Simulation summary

amorphous oxide with a metal composition of In:Ga:Zn = 4:2:3, O atom (of those within 4 Å) whose 1s level changes most at an O vacancy (charge +2) by r2SCAN with half a core hole (remark: such values missed their lab check; a learned potential made the glass; some sites aren't minima in HSE06; some sites include a lasting rearrangement of the glass) => center of gravity of the O K-edge absorption spectrum between 528 and 548 eV (broadened by 1 eV, calibrated against the measured peak of ZnO, highest of 16 sites) 539.38 eV, O K-edge centroid scatter (1σ, 16 sites) 0.46 eV, avg. O K-edge XAS ΔE_onset (16 sites, ref. same atom without defect) -0.08 eV, O K-edge absorption onset shift relative to the same atom without the defect, minimum over 16 sites -0.92 eV, displacement of the oxygen K-edge absorption threshold energy from the same atom's defect-free value, maximum over 16 sites 0.66 eV, variability (1 SD) of the O K-edge absorption threshold shift across 16 sites 0.44 eV
amorphous InGaZnO4 of low density (5.53 g/cm³), O atom (of those within 4 Å) whose 1s level changes most at an O vacancy (charge +2) by r2SCAN with a full core hole (remark: such values missed their lab check; a learned potential made the glass; some sites include a lasting rearrangement of the glass) => center of gravity of the O K-edge absorption spectrum between 528 and 548 eV (broadened by 1 eV, calibrated against the measured peak of ZnO, highest of 16 sites) 539.15 eV, O K-edge centroid scatter (1σ, 16 sites) 0.32 eV, avg. O K-edge XAS ΔE_onset (16 sites, ref. same atom without defect) -0.05 eV, O K-edge absorption onset shift relative to the same atom without the defect, minimum over 16 sites -1.15 eV, displacement of the oxygen K-edge absorption threshold energy from the same atom's defect-free value, maximum over 16 sites 0.72 eV, variability (1 SD) of the O K-edge absorption threshold shift across 16 sites 0.56 eV
amorphous Ga2O3, hydroxyl's O at interstitial H (charge +1) by r2SCAN with half a core hole (remark: such values missed their lab check; a learned potential made the glass; some sites include a lasting rearrangement of the glass) => center of gravity of the O K-edge absorption spectrum between 528 and 548 eV (broadened by 1 eV, calibrated against the measured peak of ZnO, highest of 16 sites) 540.85 eV, O K-edge centroid scatter (1σ, 16 sites) 0.20 eV, avg. O K-edge XAS ΔE_onset (16 sites, ref. same atom without defect) 1.83 eV, O K-edge absorption onset shift relative to the same atom without the defect, minimum over 16 sites 0.85 eV, displacement of the oxygen K-edge absorption threshold energy from the same atom's defect-free value, maximum over 16 sites 3.05 eV, variability (1 SD) of the O K-edge absorption threshold shift across 16 sites 0.49 eV
amorphous oxide with a metal composition of In:Ga:Zn = 2:1:1, random O atom, without defects by r2SCAN with a full core hole (remark: such values missed their lab check; a learned potential made the glass) => 5-site mean of the normalised first moment M1/M0 of the O K-edge XAS for absorbers bonded to 4 In (528–548 eV integration window, 1 eV broadening, calibrated against the measured ZnO peak) 538.25 eV, intensity-weighted mean energy of the O K-edge absorption from 528 to 548 eV, averaged over the 3 sites bonded to 1 indium and 2 gallium atoms, with 1 eV broadening and calibration to the measured peak of ZnO 538.63 eV
amorphous oxide with a metal composition of In:Ga:Zn = 1:1:4, O atom (of those within 4 Å) whose 1s level changes most at an O vacancy (charge +2) by LAK with a full core hole on r2SCAN geometries (remark: such values missed their lab check; a learned potential made the glass; some sites include a lasting rearrangement of the glass) => centroid of the O K-edge X-ray absorption spectrum between 528 and 548 eV, broadened by 1 eV, aligned to the experimental peak of ZnO and averaged over 16 sites 538.37 eV, O K-edge absorption centroid (528–548 eV, 1 eV broadening, calibrated to the measured ZnO peak, minimum over 16 sites) 537.79 eV, center of gravity of the O K-edge absorption spectrum between 528 and 548 eV (broadened by 1 eV, calibrated against the measured peak of ZnO, highest of 16 sites) 538.83 eV, O K-edge centroid scatter (1σ, 16 sites) 0.24 eV, mean O K-edge centroid energy for O bonded to 1 In, 1 Ga and 1 Zn (4 sites, 528–548 eV window, 1 eV broadening, calibrated against the experimental ZnO peak) 538.42 eV, 3-site mean of the normalised first moment M1/M0 of the O K-edge XAS for absorbers bonded to 4 Zn (528–548 eV integration window, 1 eV broadening, calibrated against the measured ZnO peak) 538.42 eV
amorphous In-Ga-Zn oxide (In:Ga:Zn = 1:2:1), random O atom, defect-free by r2SCAN with half a core hole (remark: such values missed their lab check; a learned potential made the glass) => mean O K-edge centroid energy for O bonded to 1 In, 2 Ga and 1 Zn (3 sites, 528–548 eV window, 1 eV broadening, calibrated against the experimental ZnO peak) 539.19 eV, mean O K-edge centroid energy for O bonded to 1 In, 1 Ga and 1 Zn (3 sites, 528–548 eV window, 1 eV broadening, calibrated against the experimental ZnO peak) 538.96 eV
amorphous In-Ga oxide (In:Ga = 3:1), O atom (of those within 4 Å) whose 1s level changes most at an O vacancy (charge +2) by r2SCAN with half a core hole (remark: such values missed their lab check; a learned potential made the glass; some sites include a lasting rearrangement of the glass) => intensity-weighted mean energy of the O K-edge absorption from 528 to 548 eV, averaged over the 4 sites bonded to 3 indium and 1 gallium atoms, with 1 eV broadening and calibration to the measured peak of ZnO 538.60 eV, 4-site mean of the normalised first moment M1/M0 of the O K-edge XAS for absorbers bonded to 4 In (528–548 eV integration window, 1 eV broadening, calibrated against the measured ZnO peak) 538.17 eV, avg. O K-edge XAS ΔE_onset (16 sites, ref. same atom without defect) -0.09 eV, O K-edge absorption onset shift relative to the same atom without the defect, minimum over 16 sites -0.54 eV, displacement of the oxygen K-edge absorption threshold energy from the same atom's defect-free value, maximum over 16 sites 0.21 eV, variability (1 SD) of the O K-edge absorption threshold shift across 16 sites 0.23 eV
amorphous In-Ga-Zn oxide (In:Ga:Zn = 1:3:2), hydroxyl's O at interstitial H (charge +1) by r2SCAN with a full core hole (remark: such values missed their lab check; a learned potential made the glass) => center of gravity of the O K-edge absorption spectrum between 528 and 548 eV (broadened by 1 eV, calibrated against the measured peak of ZnO, highest of 16 sites) 539.90 eV, O K-edge centroid scatter (1σ, 16 sites) 0.27 eV, avg. O K-edge XAS ΔE_onset (16 sites, ref. same atom without defect) 1.84 eV, O K-edge absorption onset shift relative to the same atom without the defect, minimum over 16 sites 1.23 eV, displacement of the oxygen K-edge absorption threshold energy from the same atom's defect-free value, maximum over 16 sites 2.25 eV, variability (1 SD) of the O K-edge absorption threshold shift across 16 sites 0.31 eV
amorphous oxide with a metal composition of In:Ga:Zn = 1:3:6, O atom (of those within 4 Å) whose 1s level changes most at an O vacancy (charge +2) by r2SCAN with half a core hole (remark: such values missed their lab check; a learned potential made the glass; some sites aren't minima in HSE06; some sites include a lasting rearrangement of the glass) => mean O K-edge centroid energy for O bonded to 1 In, 1 Ga and 1 Zn (3 sites, 528–548 eV window, 1 eV broadening, calibrated against the experimental ZnO peak) 538.72 eV, mean O K-edge centroid energy for O bonded to 1 In, 1 Ga and 2 Zn (4 sites, 528–548 eV window, 1 eV broadening, calibrated against the experimental ZnO peak) 538.76 eV, avg. O K-edge XAS ΔE_onset (17 sites, ref. same atom without defect) -0.28 eV, O K-edge absorption onset shift relative to the same atom without the defect, minimum over 17 sites -1.35 eV, displacement of the oxygen K-edge absorption threshold energy from the same atom's defect-free value, maximum over 17 sites 0.54 eV, variability (1 SD) of the O K-edge absorption threshold shift across 17 sites 0.51 eV
amorphous In-Ga-Zn oxide (In:Ga:Zn = 5:1:3), O atom (of those within 4 Å) whose 1s level changes most at an O vacancy (charge 0) by LAK with a full core hole on r2SCAN geometries (remark: such values missed their lab check; a learned potential made the glass; some sites may ionize in a larger cell; some sites aren't minima in HSE06) => center of gravity of the O K-edge absorption spectrum between 528 and 548 eV (broadened by 1 eV, calibrated against the measured peak of ZnO, highest of 15 sites) 538.82 eV, O K-edge centroid scatter (1σ, 15 sites) 0.27 eV, avg. O K-edge XAS ΔE_onset (15 sites, ref. same atom without defect) -0.33 eV, O K-edge absorption onset shift relative to the same atom without the defect, minimum over 15 sites -1.10 eV, displacement of the oxygen K-edge absorption threshold energy from the same atom's defect-free value, maximum over 15 sites 0.14 eV, variability (1 SD) of the O K-edge absorption threshold shift across 15 sites 0.31 eV